D022 Al3Hf(112) with one adsorbed C atom per cell (116 Å² surface cell) was studied in PBEsol+SOC + Boltzmann transport (remark: the same calculation in r2SCAN missed its lab check on pure metals), where its diffuseness 1 - p of electron scattering (share of drift momentum lost, 0 if specular) equals 0.909, its added resistivity times thickness per surface of a thick film (averaged over current directions) equals 24.31 μΩ cm nm, its added resistivity times thickness per surface of a thick film (current along [11-1]) equals 30.22 μΩ cm nm, its added resistivity times thickness per surface of a thick film (current along [1-10]) equals 18.40 μΩ cm nm, its diffuse-scattering cross-section per defect equals 22.2 Å² and its rise in resistivity times thickness over the clean surface's, scaled to one defect per nm² equals 5.92 μΩ cm nm.

Within r²SCAN + Boltzmann transport, fluorite PtAl2(110) with a flat, clean surface (primitive surface cell) (remark: this method missed its lab check on pure metals) is found to have a diffuseness 1 - p of electron scattering (share of drift momentum lost, 0 if specular) of 0.359, an added resistivity times thickness per surface of a thick film (averaged over current directions) of 5.22 μΩ cm nm, an added resistivity times thickness per surface of a thick film (current along [1-10]) of 4.11 μΩ cm nm, an added resistivity times thickness per surface of a thick film (current along [001]) of 6.32 μΩ cm nm, a diffuseness 1 - p of electron scattering (share of drift momentum lost, 0 if specular) (before relaxation) of 0.272 and an added resistivity times thickness per surface of a thick film (if it were fully diffuse) of 14.54 μΩ cm nm.

F-covered fcc Al(111), 8.1 F atoms nm⁻², random deposition followed by annealing (mean of 2 samples, 111 Å² surface cell) was studied in r²SCAN + Boltzmann transport (remark: this method missed its lab check), where its diffuseness 1 - p of electron scattering (share of drift momentum lost, 0 if specular) equals 0.853 and its added resistivity times thickness per surface of a thick film equals 8.08 μΩ cm nm.

fcc Cu(110) under a thin melt-quenched Cu2O layer (layer of 39 atoms per nm², mean of 2 samples, 108 Å² surface cell) was studied in r²SCAN + Boltzmann transport (remark: this method missed its lab check; a learned potential made the layer), where its diffuseness 1 - p of electron scattering (share of drift momentum lost, 0 if specular) equals 0.632, its added resistivity times thickness per surface of a thick film (averaged over current directions) equals 8.32 μΩ cm nm, its added resistivity times thickness per surface of a thick film (current along [1-10]) equals 7.92 μΩ cm nm and its added resistivity times thickness per surface of a thick film (current along [001]) equals 8.71 μΩ cm nm.

Within PBEsol+SOC + Boltzmann transport, Cl/bcc-W(110) (4.4 atoms nm⁻², randomly deposited, then annealed) (mean of 2 samples, 114 Å² surface cell) (remark: the same calculation in r2SCAN missed its lab check) is found to have a diffuseness 1 - p of electron scattering (share of drift momentum lost, 0 if specular) of 0.488, an added resistivity times thickness per surface of a thick film (averaged over current directions) of 7.69 μΩ cm nm, an added resistivity times thickness per surface of a thick film (current along [001]) of 7.90 μΩ cm nm and an added resistivity times thickness per surface of a thick film (current along [1-10]) of 7.49 μΩ cm nm.

P21/m AuAl(010) with one adsorbed N atom per cell (160 Å² surface cell, cell with β = 92°) was studied in r²SCAN + Boltzmann transport (remark: this method missed its lab check on pure metals; includes a change of the whole surface's reconstruction; a wider cell would probably scatter more), where its diffuseness 1 - p of electron scattering (share of drift momentum lost, 0 if specular) equals 0.483, its added resistivity times thickness per surface of a thick film (averaged over current directions) equals 9.89 μΩ cm nm, its added resistivity times thickness per surface of a thick film (current along [100]) equals 11.26 μΩ cm nm, its added resistivity times thickness per surface of a thick film (current perpendicular to [100]) equals 8.57 μΩ cm nm, its diffuse-scattering cross-section per defect equals 40.1 Å² and its rise in resistivity times thickness over the clean surface's, scaled to one defect per nm² equals 8.20 μΩ cm nm.

Within PBEsol + Boltzmann transport, MnP-type RhSi(010) roughened by 0.5 monolayer of its own atoms on random lattice sites (mean of 2 samples, 142 Å² surface cell) (remark: the same calculation in r2SCAN missed its lab check on pure metals) is found to have a diffuseness 1 - p of electron scattering (share of drift momentum lost, 0 if specular) of 0.831, an added resistivity times thickness per surface of a thick film (averaged over current directions) of 159.30 μΩ cm nm, an added resistivity times thickness per surface of a thick film (current along [100]) of 275.44 μΩ cm nm and an added resistivity times thickness per surface of a thick film (current along [001]) of 43.26 μΩ cm nm.

hcp Ru(11-20) with one adsorbed Ru atom per cell (80 Å² surface cell) was studied in r²SCAN + Boltzmann transport (remark: this method missed its lab check), where its diffuseness 1 - p of electron scattering (share of drift momentum lost, 0 if specular) equals 0.804, its added resistivity times thickness per surface of a thick film (averaged over current directions) equals 6.19 μΩ cm nm, its added resistivity times thickness per surface of a thick film (current along [0001]) equals 3.34 μΩ cm nm, its added resistivity times thickness per surface of a thick film (current along [1-100]) equals 9.04 μΩ cm nm, its diffuse-scattering cross-section per defect equals 14.1 Å² and its rise in resistivity times thickness over the clean surface's, scaled to one defect per nm² equals 1.08 μΩ cm nm.

Within LAK + Boltzmann transport, C11b MoSi2(110) roughened by a half-monolayer strip of its own atoms between two straight steps (steps about 11.8 Å apart, 106 Å² surface cell) (remark: the same calculation in r2SCAN missed its lab check on pure metals) is found to have a diffuseness 1 - p of electron scattering (share of drift momentum lost, 0 if specular) of 0.241, an added resistivity times thickness per surface of a thick film (averaged over current directions) of 25.53 μΩ cm nm, an added resistivity times thickness per surface of a thick film (current along [1-1-1], parallel to the steps) of 15.09 μΩ cm nm and an added resistivity times thickness per surface of a thick film (current perpendicular to [1-1-1], across the steps) of 35.75 μΩ cm nm.

O-covered fcc Cu(110), 8.3 O atoms nm⁻², random deposition followed by annealing (mean of 2 samples, 108 Å² surface cell) was studied in LAK + Boltzmann transport (remark: the same calculation in r2SCAN missed its lab check), where its diffuseness 1 - p of electron scattering (share of drift momentum lost, 0 if specular) equals 0.426, its added resistivity times thickness per surface of a thick film (averaged over current directions) equals 5.62 μΩ cm nm, its added resistivity times thickness per surface of a thick film (current along [1-10]) equals 5.14 μΩ cm nm and its added resistivity times thickness per surface of a thick film (current along [001]) equals 6.10 μΩ cm nm.

Within PBEsol + Boltzmann transport, CsCl-type RuAl(110) roughened by a half-monolayer strip of its own atoms between two straight steps (steps about 12.7 Å apart, 76 Å² surface cell) (remark: the same calculation in r2SCAN missed its lab check on pure metals) is found to have a diffuseness 1 - p of electron scattering (share of drift momentum lost, 0 if specular) of 0.645, an added resistivity times thickness per surface of a thick film (averaged over current directions) of 7.01 μΩ cm nm, an added resistivity times thickness per surface of a thick film (current along [001], parallel to the steps) of 1.45 μΩ cm nm and an added resistivity times thickness per surface of a thick film (current along [1-10], across the steps) of 12.57 μΩ cm nm.

Within LAK + Boltzmann transport, Mo(411) (bcc, clean flat surface) (primitive surface cell) (remark: the same calculation in r2SCAN missed its lab check) is found to have a diffuseness 1 - p of electron scattering (share of drift momentum lost, 0 if specular) of 0.557, an added resistivity times thickness per surface of a thick film (averaged over current directions) of 7.20 μΩ cm nm, an added resistivity times thickness per surface of a thick film (current along [01-1]) of 8.42 μΩ cm nm, an added resistivity times thickness per surface of a thick film (current along [1-2-2]) of 5.97 μΩ cm nm, a diffuseness 1 - p of electron scattering (share of drift momentum lost, 0 if specular) (before relaxation) of 0.530 and an added resistivity times thickness per surface of a thick film (if it were fully diffuse) of 12.94 μΩ cm nm.

Within r²SCAN + Boltzmann transport, Al3Zr(111) (AuCu3 structure type) with 1 C_ads per cell (116 Å² surface cell) (remark: this method missed its lab check on pure metals; a wider cell would probably scatter more) is found to have a diffuseness 1 - p of electron scattering (share of drift momentum lost, 0 if specular) of 0.619, an added resistivity times thickness per surface of a thick film of 10.86 μΩ cm nm, a diffuse-scattering cross-section per defect of 14.7 Å² and a rise in resistivity times thickness over the clean surface's, scaled to one defect per nm² of 2.58 μΩ cm nm.

Within r²SCAN + Boltzmann transport, Pnma Rh2Si(010) with 12.4 O atoms per nm², deposited at random and annealed (mean of 2 samples, 80 Å² surface cell) (remark: this method missed its lab check on pure metals; a wider cell would probably scatter more; some of the deposited atoms didn't stay) is found to have a diffuseness 1 - p of electron scattering (share of drift momentum lost, 0 if specular) of 0.697, an added resistivity times thickness per surface of a thick film (averaged over current directions) of 16.39 μΩ cm nm, an added resistivity times thickness per surface of a thick film (current along [100]) of 21.58 μΩ cm nm and an added resistivity times thickness per surface of a thick film (current along [001]) of 11.19 μΩ cm nm.

Within r²SCAN + Boltzmann transport, Si-terminated fluorite CoSi2(111) roughened by a half-monolayer strip of its own atoms between two straight steps (cut with its top layer 0.77 Å above the next (Co) layer, steps about 13.0 Å apart, 98 Å² surface cell) (remark: this method missed its lab check on pure metals) is found to have a diffuseness 1 - p of electron scattering (share of drift momentum lost, 0 if specular) of 0.562, an added resistivity times thickness per surface of a thick film (averaged over current directions) of 10.61 μΩ cm nm, an added resistivity times thickness per surface of a thick film (current along [10-1], parallel to the steps) of 5.51 μΩ cm nm and an added resistivity times thickness per surface of a thick film (current along [1-21], across the steps) of 15.68 μΩ cm nm.

Within PBEsol + Boltzmann transport, fcc Ir(111) with one adsorbed C atom per cell (102 Å² surface cell) (remark: the same calculation in r2SCAN missed its lab check) is found to have a diffuseness 1 - p of electron scattering (share of drift momentum lost, 0 if specular) of 0.709, an added resistivity times thickness per surface of a thick film of 4.17 μΩ cm nm, a diffuse-scattering cross-section per defect of 17.7 Å² and a rise in resistivity times thickness over the clean surface's, scaled to one defect per nm² of 1.04 μΩ cm nm.

Al-terminated CsCl-type NiAl(111) with a flat, clean surface (128 Å² surface cell) was studied in r²SCAN + Boltzmann transport (remark: this method missed its lab check on pure metals), where its diffuseness 1 - p of electron scattering (share of drift momentum lost, 0 if specular) equals 0.775, its added resistivity times thickness per surface of a thick film equals 12.23 μΩ cm nm, its diffuseness 1 - p of electron scattering (share of drift momentum lost, 0 if specular) (before relaxation) equals 0.777 and its added resistivity times thickness per surface of a thick film (if it were fully diffuse) equals 15.79 μΩ cm nm.

a single Cl adatom per surface supercell on Al-terminated θ-phase CuAl2(110) (cut with its top layer 1.35 Å above the next (Al) layer, termination variant 1, 163 Å² surface cell) was studied in LAK + Boltzmann transport (remark: the same calculation in r2SCAN missed its lab check on pure metals), where its diffuseness 1 - p of electron scattering (share of drift momentum lost, 0 if specular) equals 0.488, its added resistivity times thickness per surface of a thick film (averaged over current directions) equals 6.56 μΩ cm nm, its added resistivity times thickness per surface of a thick film (current along [001]) equals 5.51 μΩ cm nm, its added resistivity times thickness per surface of a thick film (current along [1-10]) equals 7.61 μΩ cm nm, its diffuse-scattering cross-section per defect equals 15.8 Å² and its rise in resistivity times thickness over the clean surface's, scaled to one defect per nm² equals 2.13 μΩ cm nm.

Within LAK + Boltzmann transport, MnP-type PdSi(010) with a flat, clean surface (137 Å² surface cell) (remark: the same calculation in r2SCAN missed its lab check on pure metals) is found to have a diffuseness 1 - p of electron scattering (share of drift momentum lost, 0 if specular) of 0.487, an added resistivity times thickness per surface of a thick film (averaged over current directions) of 11.03 μΩ cm nm, an added resistivity times thickness per surface of a thick film (current along [100]) of 8.53 μΩ cm nm, an added resistivity times thickness per surface of a thick film (current along [001]) of 13.54 μΩ cm nm, a diffuseness 1 - p of electron scattering (share of drift momentum lost, 0 if specular) (before relaxation) of 0.468 and an added resistivity times thickness per surface of a thick film (if it were fully diffuse) of 22.65 μΩ cm nm.

Within LAK + Boltzmann transport, CsCl-type IrAl(110) with one adsorbed O atom per cell (101 Å² surface cell) (remark: the same calculation in r2SCAN missed its lab check on pure metals; a wider cell would probably scatter more) is found to have a diffuseness 1 - p of electron scattering (share of drift momentum lost, 0 if specular) of 0.363, an added resistivity times thickness per surface of a thick film (averaged over current directions) of 17.74 μΩ cm nm, an added resistivity times thickness per surface of a thick film (current along [001]) of 8.27 μΩ cm nm, an added resistivity times thickness per surface of a thick film (current along [1-10]) of 27.50 μΩ cm nm, a diffuse-scattering cross-section per defect of 7.8 Å² and a rise in resistivity times thickness over the clean surface's, scaled to one defect per nm² of 3.83 μΩ cm nm.

Within PBEsol + Boltzmann transport, D022 Al3Ta(112) with a flat, clean surface (primitive surface cell) (remark: the same calculation in r2SCAN missed its lab check on pure metals) is found to have a diffuseness 1 - p of electron scattering (share of drift momentum lost, 0 if specular) of 0.685, an added resistivity times thickness per surface of a thick film (averaged over current directions) of 73.60 μΩ cm nm, an added resistivity times thickness per surface of a thick film (current along [11-1]) of 97.50 μΩ cm nm, an added resistivity times thickness per surface of a thick film (current along [1-10]) of 49.41 μΩ cm nm, a diffuseness 1 - p of electron scattering (share of drift momentum lost, 0 if specular) (before relaxation) of 0.682 and an added resistivity times thickness per surface of a thick film (if it were fully diffuse) of 107.43 μΩ cm nm.

Within PBEsol + Boltzmann transport, H-covered fcc Rh(111), 8.0 H atoms nm⁻², random deposition followed by annealing (mean of 2 samples, 100 Å² surface cell) (remark: the same calculation in r2SCAN missed its lab check) is found to have a diffuseness 1 - p of electron scattering (share of drift momentum lost, 0 if specular) of 0.670 and an added resistivity times thickness per surface of a thick film of 3.50 μΩ cm nm.

CrB-type ZrSi(001) with a flat, clean surface (primitive surface cell) was studied in PBEsol + Boltzmann transport (remark: the same calculation in r2SCAN missed its lab check on pure metals), where its diffuseness 1 - p of electron scattering (share of drift momentum lost, 0 if specular) equals 0.336, its added resistivity times thickness per surface of a thick film (averaged over current directions) equals 17.04 μΩ cm nm, its added resistivity times thickness per surface of a thick film (current along [100]) equals 24.47 μΩ cm nm, its added resistivity times thickness per surface of a thick film (current along [010]) equals 9.57 μΩ cm nm, its diffuseness 1 - p of electron scattering (share of drift momentum lost, 0 if specular) (before relaxation) equals 0.238 and its added resistivity times thickness per surface of a thick film (if it were fully diffuse) equals 50.67 μΩ cm nm.

Within PBEsol + Boltzmann transport, Al-terminated L12 Al3Sc(100) with one adsorbed F atom per cell (134 Å² surface cell) (remark: the same calculation in r2SCAN missed its lab check on pure metals) is found to have a diffuseness 1 - p of electron scattering (share of drift momentum lost, 0 if specular) of 0.246, an added resistivity times thickness per surface of a thick film of 6.55 μΩ cm nm, a diffuse-scattering cross-section per defect of 30.3 Å² and a rise in resistivity times thickness over the clean surface's, scaled to one defect per nm² of 8.08 μΩ cm nm.

Al-terminated Os2Al3-type Os2Al3(001) with a flat, clean surface (cut with its top layer 1.26 Å above the next (Os) layer, primitive surface cell) was studied in PBEsol + Boltzmann transport (remark: the same calculation in r2SCAN missed its lab check on pure metals), where its diffuseness 1 - p of electron scattering (share of drift momentum lost, 0 if specular) equals 0.006, its added resistivity times thickness per surface of a thick film equals 0.06 μΩ cm nm, its diffuseness 1 - p of electron scattering (share of drift momentum lost, 0 if specular) (before relaxation) equals 0.002 and its added resistivity times thickness per surface of a thick film (if it were fully diffuse) equals 10.18 μΩ cm nm.

Within PBEsol+SOC + Boltzmann transport, fluorite AuAl2(110) under a thin melt-quenched SiO2 layer (layer of 39 atoms per nm², mean of 2 samples, 153 Å² surface cell) (remark: the same calculation in r2SCAN missed its lab check on pure metals; a learned potential made the layer; the bare face reconstructs in this cell) is found to have a diffuseness 1 - p of electron scattering (share of drift momentum lost, 0 if specular) of 0.817, an added resistivity times thickness per surface of a thick film (averaged over current directions) of 16.30 μΩ cm nm, an added resistivity times thickness per surface of a thick film (current along [1-10]) of 18.03 μΩ cm nm and an added resistivity times thickness per surface of a thick film (current along [001]) of 14.58 μΩ cm nm.

Si-terminated C54 TiSi2(010) with one adsorbed Cl atom per cell (cut with its top layer 0.72 Å above the next (Ti) layer, 163 Å² surface cell, with a the shortest axis and c the longest) was studied in LAK + Boltzmann transport (remark: the same calculation in r2SCAN missed its lab check on pure metals; the bare face reconstructs in this cell), where its diffuseness 1 - p of electron scattering (share of drift momentum lost, 0 if specular) equals 0.526, its added resistivity times thickness per surface of a thick film (averaged over current directions) equals 10.18 μΩ cm nm, its added resistivity times thickness per surface of a thick film (current along [100]) equals 6.79 μΩ cm nm, its added resistivity times thickness per surface of a thick film (current along [001]) equals 13.79 μΩ cm nm, its diffuse-scattering cross-section per defect equals 13.1 Å² and its rise in resistivity times thickness over the clean surface's, scaled to one defect per nm² equals 2.53 μΩ cm nm.

fcc Cu(111) capped with a thin melt-quenched TiN layer (layer of 43 atoms per nm², mean of 2 samples, 89 Å² surface cell) was studied in PBEsol + Boltzmann transport (remark: the same calculation in r2SCAN missed its lab check; a learned potential made the layer; so thin a layer can crystallize, which makes the result depend on the cell), where its diffuseness 1 - p of electron scattering (share of drift momentum lost, 0 if specular) equals 0.894 and its added resistivity times thickness per surface of a thick film equals 10.32 μΩ cm nm.

CsCl-type NiAl(110) under a thin melt-quenched SiO2 layer deposited with about 4 extra O atoms per nm² (layer of 43 atoms per nm², mean of 2 samples, 93 Å² surface cell) was studied in r²SCAN + Boltzmann transport (remark: this method missed its lab check on pure metals; a learned potential made the layer), where its diffuseness 1 - p of electron scattering (share of drift momentum lost, 0 if specular) equals 0.798, its added resistivity times thickness per surface of a thick film (averaged over current directions) equals 11.05 μΩ cm nm, its added resistivity times thickness per surface of a thick film (current along [001]) equals 8.27 μΩ cm nm and its added resistivity times thickness per surface of a thick film (current along [1-10]) equals 13.83 μΩ cm nm.

P-3m1 Pt2Al3(01-12) roughened by 0.5 monolayer of its own atoms on random lattice sites (mean of 2 samples, 151 Å² surface cell) was studied in PBEsol+SOC + Boltzmann transport (remark: the same calculation in r2SCAN missed its lab check on pure metals), where its diffuseness 1 - p of electron scattering (share of drift momentum lost, 0 if specular) equals 0.826, its added resistivity times thickness per surface of a thick film (averaged over current directions) equals 24.67 μΩ cm nm, its added resistivity times thickness per surface of a thick film (current along [2-1-10]) equals 18.71 μΩ cm nm and its added resistivity times thickness per surface of a thick film (current along [01-1-1]) equals 30.66 μΩ cm nm.

Within PBEsol + Boltzmann transport, bcc W(110) capped with a thin melt-quenched SiO2 layer (layer of 40 atoms per nm², mean of 2 samples, 114 Å² surface cell) (remark: the same calculation in r2SCAN missed its lab check; a learned potential made the layer) is found to have a diffuseness 1 - p of electron scattering (share of drift momentum lost, 0 if specular) of 0.676, an added resistivity times thickness per surface of a thick film (averaged over current directions) of 9.08 μΩ cm nm, an added resistivity times thickness per surface of a thick film (current along [001]) of 11.11 μΩ cm nm and an added resistivity times thickness per surface of a thick film (current along [1-10]) of 7.05 μΩ cm nm.

Al/Mo-terminated A15 Mo3Al(100) with a flat, clean surface (primitive surface cell) was studied in r²SCAN + Boltzmann transport (remark: this method missed its lab check on pure metals), where its diffuseness 1 - p of electron scattering (share of drift momentum lost, 0 if specular) equals 0.068, its added resistivity times thickness per surface of a thick film (averaged over current directions) equals 2.39 μΩ cm nm, its added resistivity times thickness per surface of a thick film (current along the less resistive of two perpendicular surface axes) equals 2.10 μΩ cm nm, its added resistivity times thickness per surface of a thick film (current along the more resistive of two perpendicular surface axes) equals 2.68 μΩ cm nm, its diffuseness 1 - p of electron scattering (share of drift momentum lost, 0 if specular) (before relaxation) equals 0.067 and its added resistivity times thickness per surface of a thick film (if it were fully diffuse) equals 34.88 μΩ cm nm.